Simulation summary

compound; system; theory; average Ag–NH3 bond length [Å]; hydrogen-bond number NHB (donor: solute, acceptor: outer waters); no. of H-bonds accepted from outer H₂O
Ag(NH3)2⁺ (aq); linear, singlet; B3LYP-D4/C-PCM with 12 explicit outer waters; 2.135; 2; 0.00